Calculated properties

Al2GaInN4 in No. 82 ((001)-plane biaxial strain: +3%) was studied in MS0, where its energy relative to the unstrained cell equals 14.32 meV/atom and its mean in-plane stress, positive in tension equals 6.321 GPa. Within r²SCAN, Ga2AsSb in No. 115 ((001)-plane biaxial strain: +1.5%) is found to have an energy relative to the unstrained cell of 3.608 meV/atom and a mean in-plane stress, positive in tension of 1.510 GPa. Within r²SCAN, Al3In2N5 in No. 166 (uniaxial [11-20] strain of +1%) is found to have an energy relative to the unstrained cell of 1.071 meV/atom and a uniaxial stress, positive in tension of 3.624 GPa. GeSi2 in No. 119 (uniaxial [001] strain of +2.4%) was studied in LDA, where its energy relative to the unstrained cell equals 4.260 meV/atom and its uniaxial stress, positive in tension equals 2.843 GPa. GeSi8C in No. 160 (+1.5% biaxial strain in (10-10), no Poisson relaxation) was studied in HSE06, where its energy relative to the unstrained cell equals 6.497 meV/atom and its mean in-plane stress, positive in tension equals 3.681 GPa. PbTe in No. 194 ((11-20)-plane biaxial strain: -2.4%) was studied in TM, where its energy relative to the unstrained cell equals 6.548 meV/atom and its mean in-plane stress, positive in tension equals -1.070 GPa. Within r²SCAN+D3(BJ), HfSe3 in No. 11 (+1.5% axial strain along [010] at fixed cross-section) is found to have an energy relative to the unstrained cell of 2.154 meV/atom and a uniaxial stress, positive in tension of 1.974 GPa. BiTeF in No. 156 (uniaxial [11-20] strain of -0.8%) was studied in LDA (remark: doubtful: it relaxed to a cell whose proportions differ from the given one's by over 8%), where its energy relative to the unstrained cell equals 0.298 meV/atom and its uniaxial stress, positive in tension equals -0.517 GPa. Within r²SCAN, HfCs2Br5I in No. 107 (uniaxial [110] strain of +2%) is found to have an energy relative to the unstrained cell of 0.568 meV/atom and a uniaxial stress, positive in tension of 0.239 GPa. Within r²SCAN, Al4SrO7 in No. 15 ((001)-plane biaxial strain: -1%) is found to have an energy relative to the unstrained cell of 1.815 meV/atom and a mean in-plane stress, positive in tension of -2.288 GPa. Ga2CuLiSe4 in No. 121 (uniaxial [100] strain of +0.5%) was studied in PET-OMAD-S (machine-learned potential), where its energy relative to the unstrained cell equals 0.073 meV/atom and its uniaxial stress, positive in tension equals 0.208 GPa. Within PBEsol, rhombohedral NbKO3 ((10-10)-plane biaxial strain: +0.5%) is found to have an energy relative to the unstrained cell of 0.229 meV/atom and a mean in-plane stress, positive in tension of 0.920 GPa.